Simulation summary

interstitial oxygen close to the interface of m-HfO2(001) with amorphous SiO2 (2.1 Å into the monoclinic HfO2 from interface 1, bonded to 1 O at charge +2, bonded to 1 Hf + 2 Si at charge -2) was studied in HSE (remark: one site in one model; includes a wider rearrangement of the stack; the defect moves or rebonds away from this site; not converged with the cell's size; this method missed its lab check; includes rebonding), where its mass-weighted displacement ΔQ between the charge states (0/-2) equals 29.5 amu^½ Å.
a freestanding (-111)-oriented monoclinic Hf0.5Zr0.5O2 (P21/c) thin film with a thickness of 6 cation layers (Hf and Zr in alternate planes, with 2 H2O taken up on each face, doped with 2 Gd for Hf and 1 O vacancy per 44 Å² cell, dopants in the outermost cation layer at the face with the higher vacuum level before doping) was studied in PBEsol on r²SCAN+rVV10 geometries (remark: not checked against measurements), where its solution energy (taking up bixbyite Gd2O3 and giving off monoclinic HfO2) equals -0.199 eV per Gd.
the TaN/o-Hf0.5Zr0.5O2/TaN stack in short circuit ((001)-oriented Pca2_1 film, Ta-terminated (111) electrodes) (8 cation layers thick, ordered alloy, rock-salt TaN strained to match the film, abrupt interfaces, single domain, polarization referenced to cubic fluorite, 1/2 extra N per outermost cation at the top interface, polarization pointing toward that interface) was studied in PBEsol with a finer k-mesh on r²SCAN+rVV10 geometries (remark: the same calculation in HSE06 missed its lab check; an electrode reconstructed; the film became distorted at an interface), where its electron barrier (interface that the polarization points away from) equals 0.89 eV, its electron barrier (interface that the polarization points toward) equals 0.76 eV, its hole barrier (interface that the polarization points away from) equals 3.13 eV and its hole barrier (interface that the polarization points toward) equals 3.26 eV.
Within LAK on r²SCAN geometries, a Ga atom (bonded to 4 O; 2.11 Å from the defect) at an O vacancy with two H 4.0 and 5.8 Å away (charge +2; as one H on metal and a hydroxyl; the missing O was bonded to 3 Ga; the metals nearest to the vacant site are Ga at 2.1 Å, Ga at 2.2 Å, Ga at 2.6 Å, Ga at 2.8 Å and Ga at 3.0 Å) in amorphous In-Ga mixed oxide with a molar In-to-Ga ratio of 1:5 (remark: such values missed their lab check; a learned potential made the glass; includes a lasting rearrangement of the glass; the sign means little, as η is near 1) is found to have a quadrupole coupling C_Q of ⁷¹Ga of 20.3 MHz.
Within r²SCAN+rVV10, initially bare Rh(111), after adsorbing 8.0 F per nm² (0.75 nm² cell) (remark: from a provisional projection; r2SCAN+rVV10's magnetism here may be an artefact) is found to have a mean F-Rh ICOHP (added F bonded to 3 Rh, in an fcc hollow) of -1.37 eV and a mean F-Rh bond order ICOBI (added F bonded to 3 Rh, in an fcc hollow) of 0.17.
Within r²SCAN, an Ti atom inserted into amorphous HfAl2O5 (charge state +1, averaged over the lowest-energy site in each cell) (remark: a learned potential made the glass; charge or spin leaves the guest in some cells) is found to have a Bader charge of Ti of 1.71 e and a net spin moment of 2 μB.
Within r²SCAN+rVV10//rev-vdW-DF2, the elementary step N2H4(ad) → NH2NH(ad) + H(ad) on acac-modified Ir(111) (ligand density 3.1 nm⁻²) (1.61 nm² cell, acac: acetylacetonate) (remark: the same calculation in rev-vdW-DF2 missed its lab check on clean surfaces' barriers; the layer has a lower arrangement that the search missed; the barrier may be too high, as the path starts above the reactants' lowest state; the search may have missed a lower arrangement of the layer; any barrier to entering the layer is left out) is found to have an energy of the transition state relative to the gas-phase reactant of -0.91 eV.
Within r²SCAN with semicore states, an O atom (bonded to 3 In at 2.12 to 2.19 Å) in amorphous In-Zn mixed oxide with a molar In-to-Zn ratio of 5:1 (defect-free, melt-quenched sample 3) (remark: such values missed their lab check; a learned potential made the glass) is found to have a quadrupole coupling C_Q of ¹⁷O of 5.23 MHz.